Simulation summary

| Crystal | Space group | Theory | Result |
|---|---|---|---|
| tantalum telluride (TaTe2) | P-6m2, No. 187 | r2SCAN+rVV10 | formation energy -0.40 eV/atom |
| Ba-Sr-Ca-Ag compound BaSrCaAg | P4mm, No. 99 | DFT-r2SCAN | average Bader volume of Ba 38.8 Å³; average Bader volume of Sr 47.2 Å³; average Bader volume of Ca 33.6 Å³; average Bader volume of Ag 45.5 Å³ |
| NiGeF4 | Pmn21 | r2SCAN+U | cell volume per atom 15.2 Å³/atom |
| La3MgGa2 | P-3m1 | DFT-r2SCAN | shortest La–Ga bond length 3.15 Å; shortest La–Mg bond length 3.34 Å |
| Au2TiGa | Fm-3m | DFT-r2SCAN | formation energy -0.32 eV/atom |
| TaSe4Cl6 | P-1, No. 2 | r2SCAN+rVV10 | Ta 5d PDOS per atom integrated over occupied states 3.2; Se 4p PDOS per atom integrated over occupied states 3.8; centroid of the occupied Se 4p PDOS (E_VBM = 0) -3.93 eV; Cl 3p PDOS per atom integrated over occupied states 5.3; centroid of the occupied Cl 3p PDOS (E_VBM = 0) -3.86 eV |
| cesium rubidium potassium bromide (Cs2RbKBr4) | P2/m, No. 10 | DFT-HSE06 | theoretical minimum direct band gap 5.52 eV; bandgap calculated with spin–orbit coupling (SOC) 5.35 eV; theoretical minimum direct band gap with spin-orbit coupling 5.35 eV |
| V3Al | P4/mmm | DFT-r2SCAN | ε2 at 0.5 eV excluding the intraband (Drude) term 30; ε2 at 0.75 eV excluding the intraband (Drude) term 34; ε2 at 1 eV excluding the intraband (Drude) term 32; ε2 at 1.25 eV excluding the intraband (Drude) term 32; ε2 at 1.5 eV excluding the intraband (Drude) term 38; ε2 at 2 eV excluding the intraband (Drude) term 26 |
| sodium thallium yttrium fluoride (NaTl2YF6) | C2/m, No. 12 | DFT-r2SCAN | n-type DOS effective mass 0.56 m0; NC (300 K) 1e+19 per cm³; ΔE to next CB 1.19 eV; effective hole mass 2.4 m0; density of states effective mass of holes 9.2 m0; effective DOS Nv (T = 300 K) 7e+20 per cm³ |
| barium silver copper oxide (Ba4AgCuO6) | Cmcm, No. 63 | DFT-r2SCAN | average electron effective mass 4.50 m0 |
| B1 YN | - | r2SCAN shifted to the HSE06 gap | direct optical absorption coefficient α at λ = 589 nm 18 per μm; maximum theoretical PV efficiency for a 0.5-micrometer-thick absorber (direct absorption only) 19.5 % |
| Ca-Pd-Sn compound CaPd3Sn | Cmcm, No. 63 | DFT-r2SCAN | intraband plasma frequency 3.98 eV; root mean square (RMS) electron velocity on the Fermi surface 5.12 ×10⁵ m/s; ρλ 17.1 ×10⁻¹⁶ Ω m²; minimum plasma frequency 3.36 eV; maximum plasma frequency 4.69 eV; ρ × λ (best axis) 12.2 ×10⁻¹⁶ Ω m² |